r2SCAN+rVV10 run on Sr4BiSbBr2 (P2/m, monoclinic) finished: E(VB) − E(VB−1) = 0.01 eV
r2SCAN meta-GGA run on Li2LaPuF8 (I-4) finished: shortest Li–F distance = 1.90 angstrom, shortest Pu–F distance = 2.36 angstrom, shortest La–F distance = 2.40 angstrom
r2SCAN meta-GGA run on Ru2TaGe (I4/mmm, tetragonal) finished: ε_2^inter(3 eV) = 35, ε_2^inter(5 eV) = 16
r2SCAN meta-GGA run on MnAu14Ge (Amm2, orthorhombic) finished: mean atomic volume = 17.4 Å³/atom
r2SCAN meta-GGA run on CaAuZn2Si (I4mm, tetragonal) finished: EFG V_zz (Ca) = 2.10 ×10²¹ V/m², asymmetry parameter η of the Ca EFG tensor = 0.00, magnitude of the Ca quadrupole coupling constant = 2.08 MHz, highest nuclear quadrupole resonance frequency of calcium = 0.445 MHz, EFG V_zz (Zn) = 2.46 ×10²¹ V/m², asymmetry parameter η of the Zn EFG tensor = 0.21
r2SCAN meta-GGA run on YPtAuGa2 (P4/nmm, tetragonal) finished: DOS(E_F) = 0.45 per eV per atom
HSE06 hybrid DFT run on Sr8N4S (F-43m, cubic) finished: calculated band gap = 1.06 eV
r2SCAN meta-GGA run on Sc2Co12Si7 (P-6, hexagonal) finished: PDOS(E_F) of scandium 3d orbitals per eV per atom of Sc = 0.56, PDOS(E_F) of cobalt 3d orbitals per eV per atom of Co = 0.71, PDOS(E_F) of silicon 3p orbitals per eV per atom of Si = 0.20
r2SCAN meta-GGA run on SrCPH6I3 (Pm) finished: electron mass 7° off the a-axis = 0.51 m₀, electron effective mass at 7° from the normal to the ab plane = 0.57 m₀, electron m* (∥ b) = 0.62 m₀
r2SCAN meta-GGA run on ScRh6GeP3 (P-6, hexagonal) finished: Drude plasma frequency = 2.15 eV, r.m.s. Fermi speed = 2.38 ×10⁵ m/s, figure of merit ρ_0λ = 28.4 ×10⁻¹⁶ Ω m², ω_p,min = 1.62 eV, maximum plasma frequency = 2.94 eV, product of resistivity and electron mean free path along the most favourable axis = 16.1 ×10⁻¹⁶ Ω m²
r2SCAN+rVV10 run on RbCuPu2Se4 (Cmcm, orthorhombic) finished: net magnetic moment μ = 0.00 μB/atom
r2SCAN meta-GGA run on SrYMg30O32 (P4/mmm, tetragonal) finished: mean atomic volume = 9.9 Å³/atom